Computed values

[DFT (r2SCAN)] amorphous InGaZnO_x (In/Ga/Zn molar ratio 3/1/2), O atom (bonded to 2 In and 2 Zn; 3.06 Å from the defect) at an O vacancy (charge +2; the missing O was bonded to 2 In and 1 Zn; nearest metals Zn at 2.2 Å, In at 2.6 Å, In at 2.6 Å, Zn at 2.9 Å and In at 3.1 Å) (remark: not checked against measurements; a learned potential made the glass; without the cell's charged background, about 0.2 eV higher per unit of positive charge; with the core hole its sign may differ): initial-state O 1s core-level shift (CLS) from the mean O binding energy in the defect-free film = 0.28 eV, O 1s binding energy shift in the initial-state approximation, relative to the same atom without the defect = 0.37 eV
[TASK] N vacancy with added H and F near the interface of Al2O3 on GaN(0001), 1.5 Å into the GaN from interface 1, the Ga face, (0001), of GaN against Al2O3 (remark: one site in one model; a metastable level in HSE06; the same calculation in HSE06 missed its lab check): (0/-1) charge transition level above the VBM of GaN = 1.57 eV
[ωB97M-V/SMD//B3LYP-D4] aqueous oxidation of the Si-C bond in Si(OH)2F-CH2SiH3, a cluster model of SiC or SiCO, by H2O2, 3 further explicit waters, etchant at 1 mol/L, multistep oxidation (remark: this method missed its lab check): electronic energy of the reactant complex relative to the isolated reactants = -42.6 kJ/mol, ΔE_elec of TS1 (Si–O formation, H transfer) vs. separated reactants = 2.7 kJ/mol, ΔE_elec of the intermediate (adduct) vs. separated reactants = -2.9 kJ/mol, ΔE_elec of the product complex vs. separated reactants = -355.3 kJ/mol
[PBE0-D3(BJ)//ωB97X-D3(BJ)] metathesis reaction TiH3F + SiH4 → TiH4 + SiH3F in the gas phase (remark: not checked against measurements; the saddle lies below the separated products): ΔH‡(298 K) relative to separated reactants on the singlet surface = 89.4 kJ/mol
[HISS] AlN, Ti dopant on an Al site adjacent to the H interstitial (Ti_Al–H_i), net spin 1 μB at charge +1 and 0 μB at charge 0, in a metastable form at charge +1 (remark: one charge is never the lowest (negative U); such barriers missed their lab check, and real ones can be far lower): classical e⁻ capture barrier (CCD curve crossing, q_initial = +1) = 2.13 eV, ΔE_b for hole capture, q = 0 (classical, from potential energy curves along the configuration coordinate) = 0.09 eV, Marcus barrier height for hole trapping at the defect with charge 0 = 0.02 eV
[r²SCAN-D4/SMD//B3LYP-D4] Nb–O bond cleavage in NbO(OH)2-ONbO(OH)2 (a cluster model of Nb2O5) by HF together with H3O⁺ in aqueous solution, 3 further explicit waters, etchant at 1 mol/L, its parts already together, a path on which the metal first binds the new group (remark: this method missed its lab check; a structure keeps a stray imaginary mode; includes the metal's uptake of water; the metal may hold too few waters; forms with a further bridge, which can be much lower, were left out): reactant-complex free energy at 25 °C, referenced to the free reactants = -38.3 kJ/mol
[HSE06+D3(BJ)] an S vacancy near the interface of amorphous Al2O3 on monolayer MoS2, 1.5 Å into the monolayer MoS2 from interface 1, at a site bonded to 3 Mo (remark: one site in one model; this method missed its lab check): frozen-geometry +1 → 0 transition level above the valence-band top of monolayer MoS2 = 0.28 eV, E_relax after vertical transition (+1 → 0) = 0.17 eV, configuration coordinate displacement ΔQ for the +1/0 transition = 1.7 amu^½ Å
[transition-state theory with Eckart tunneling on PW6B95-D3(BJ)//ωB97X-D3(BJ)] the gas-phase protolysis SnCl4 + CH3SH → Sn(CH3S)Cl3 + HCl (remark: the same calculation in ωB97M-V missed its lab check on rates): log₁₀[k_∞(100 °C)/(cm³ molec⁻¹ s⁻¹)] = -20.8, log₁₀[k_∞(200 °C)/(cm³ molec⁻¹ s⁻¹)] = -19.4, log₁₀[k_∞(300 °C)/(cm³ molec⁻¹ s⁻¹)] = -18.4, log₁₀[k_∞(400 °C)/(cm³ molec⁻¹ s⁻¹)] = -17.7
[ωB97M-V//ωB97X-D3(BJ)] gas-phase protolysis Si(CH3)4 + CH3C(O)OH → Si(CH3)3(OC(CH3)(O)) + CH4: transmission coefficient κ (Eckart tunneling, highest TS, 100 °C) = 2.7, transmission coefficient κ (Eckart tunneling, highest TS, 200 °C) = 1.8, transmission coefficient κ (Eckart tunneling, highest TS, 300 °C) = 1.5, transmission coefficient κ (Eckart tunneling, highest TS, 400 °C) = 1.3
[r²SCAN + one-dimensional multiphonon theory with HSE06 coupling] alpha-Al2O3, N dopant on an O site (NO), net spin 1 μB at charge +2 and 0 μB at charge +1 (remark: the spin is unsure; from an extrapolated curve; such values missed their lab check badly, and real capture can be far faster): σ_p (direct multiphonon, 300 K, q = +1) = 1.7e-21 cm²
[r²SCAN+rVV10] yttrium-doped Hf0.5Zr0.5O2, antipolar orthorhombic phase (Pbca), 12.5% of cation sites doped, 3.12% of oxygen sites vacant as compensation, clamped to the polar phase's (001) plane at +2% biaxial strain, in its own lowest orientation, one quasi-random Hf14Zr14Y4O62 cell: average Bader charge of Y = 2.25 e, average Bader charge of Hf = 2.72 e, average Bader charge of Zr = 2.68 e, average Bader charge of O = -1.36 e
[transition-state theory on PBEsol] Hf/Pd(111) (single adatom) (remark: the same calculation in r2SCAN+rVV10 missed its lab check on barriers; only a scale, as the barrier is under 3 kT): k_hop per path along the easiest direction (T = 250 °C) = 1.3e+11 s⁻¹, k_hop per path along the easiest direction (T = 400 °C) = 2.5e+11 s⁻¹